Computed values

Cu8In3Sn [Cm]
functional: PBEsol
electronic density of states near the Fermi level (within about 0.4 eV): 0.231 states/eV per atom

TaMo3Se4Te4 [P1]
functional: rMS-RPBEl
electronic density of states near the Fermi level (within about 0.4 eV): 0.336 states/eV per atom